Computed values

compound	case	method	remark	result
Mo(110) with 0.9 Cl per nm² on its terrace	etch step *Mo + *Cl → MoCl(g) (the Mo is an adatom, and takes Cl from the terrace), 1.12 nm² cell	r2SCAN+rVV10	not checked against measurements	reaction energy to the adsorbed products, before desorption 0.50 eV
*COOH → *COH + *O over Ru(10-11)	-	RPBE//rev-vdW-DF2	not checked against measurements	surface reaction energy ΔE, each adsorbate in its own cell -0.98 eV
reaction H2* + Cl* → HCl* + H* on Si-terminated TiSi(210) (axes b < c < a)	-	RPBE//rev-vdW-DF2	not checked against measurements	surface reaction energy ΔE, each adsorbate in its own cell 1.14 eV
reaction Al(CH3CH(CH2)CH3)2Cl* → Al(CH3CH(CH2)CH3)Cl* + CH3CH(CH2)CH3* on Al-terminated θ-CuAl2(001)	-	optB88-vdW//rev-vdW-DF2	this method puts whole depositions too far uphill	surface reaction energy ΔE, each adsorbate in its own cell -0.15 eV
non-crystalline SiO2 with 4.1 surface OH groups per square nanometer	reaction O-H* + Si(OH)(OtBu)3 → O-Si(OH)(OtBu)2* + tBuOH (Si(OH)(OtBu)3 = tris(tert-butoxy)(hydroxy)silane), 1.45 nm² surface unit cell	optB88-vdW//r2SCAN+rVV10	not checked against measurements; one patch of a glass that a learned potential made; the slab has a lower form	E(adsorbed products) − E(separated reactants) -1.76 eV; energy of the separated products relative to the separated reactants -1.19 eV; E_des of the gaseous product 0.58 eV
CH3NC(CH3)N_ads → CH3NC(CH2)N_ads + H_ads on aluminum-terminated RuAl(100)	-	rev-vdW-DF2	not checked against measurements; the program warned about an electronic state	surface reaction energy ΔE, each adsorbate in its own cell -0.10 eV
the reaction H2* + Cl* → HCl* + H* on W(110)	-	rev-vdW-DF2	not checked against measurements	surface reaction energy ΔE, each adsorbate in its own cell 1.35 eV
reaction Mo(N(CH3)2)2(NH2)* → Mo(N(CH3)2)2(NH)* + H* on Mo/N-terminated β-Mo2N(001)	-	r2SCAN+rVV10//rev-vdW-DF2	this method puts whole depositions too far uphill	surface reaction energy ΔE, each adsorbate in its own cell -0.34 eV
Si(100)-(2×1) with one Si–OH and one Si–H per dimer and all Si–OH sites along the same edge of the row	reaction O-H* + SiMe3(NMe2) → O-SiMe3* + HNMe2 (SiMe3(NMe2) = (dimethylamino)trimethylsilane), 1.18 nm² surface unit cell	r2SCAN+rVV10	not checked against measurements	E(adsorbed products) − E(separated reactants) -1.27 eV; energy of the separated products relative to the separated reactants -0.95 eV; E_des of the gaseous product 0.32 eV
reaction Rh(Me-amd)* + O* → Rh(CH3NC(CH3)NCH2)* + OH* on Rh(111)	Me-amd: N,N'-dimethylacetamidinate	r2SCAN+rVV10//rev-vdW-DF2	this method puts whole depositions too far uphill; the slab's lower magnetic state isn't used	surface reaction energy ΔE, each adsorbate in its own cell -0.17 eV
bare Co(0001)	reaction [C2H3O2]* + MoCl5 → Cl* + [C2H3O2]MoCl4* at a full inhibitor layer of acetic acid (bound by AcOH → C2H3O2* + ½ H2; 6.8 per nm²), less one molecule per cell,, 1.47 nm² cell	r2SCAN+rVV10	not checked against measurements	E(adsorbed products) − E(separated reactants) -2.40 eV
non-crystalline ZrO2	reaction Zr-O + HCl → Zr-Cl + H-O of one molecule with one Zr-O bond, one representative bond, d(Zr–O) = 2.18 Å, forming ∠Zr–O–Zr = 102° and 103°, attacked Zr bound to 7 O, leaving O to 3 Zr	r2SCAN+rVV10	this method missed its lab check on reaction energies; a learned potential made the glass; other bonds change too; the search is unsure in glasses with a metal; the molecule splits at another bond first; the attacked bond doesn't fully break	reaction energy relative to the gas-phase molecule and the pristine glass (negative = exothermic) 0.92 eV
the reaction SiH3SiH* → SiH3* + SiH* on Si-terminated hexagonal MoSi2(10-11)	-	optB88-vdW//rev-vdW-DF2	not checked against measurements; the surface itself rearranges	surface reaction energy ΔE, each adsorbate in its own cell -0.51 eV
pristine C54-TiSi2(001)	reaction MoOF4 → MoF4* + O* (with further changes of bonds), 1.57 nm² surface unit cell	optB88-vdW//r2SCAN+rVV10	not checked against measurements; a structure isn't fully relaxed; other bonds change too; the slab has a lower form	E(adsorbed products) − E(separated reactants) -4.57 eV
Si44O66 model of amorphous SiOₓ with x = 1.5	reaction Si-O + HF → Si-F + H-O of one molecule with one Si-O bond, one selected typical bond of 1.63 Å, first shell of 3 O and 1 Si around the attacked Si and 2 Si around the departing O, whose bond angle is 137°	PBE0-D3(BJ) on r2SCAN+rVV10 geometries	the same calculation in r2SCAN+rVV10 missed its lab check on reaction energies; the glass is a bond-switching model	reaction energy relative to the gas-phase molecule and the pristine glass (negative = exothermic) 0.50 eV
adsorbate-free Ge-terminated Si(001) surface with 2×1 periodicity	reaction Sn (adatom) + Ge (top layer) → Sn (top layer) + Ge (adatom) (an adatom's exchange into the top layer), surface cell area 2.36 nm²	rev-vdW-DF2//r2SCAN+rVV10	not checked against measurements	reaction energy (ΔE_rxn) 0.42 eV; reaction energy to the product, at the best site found 0.19 eV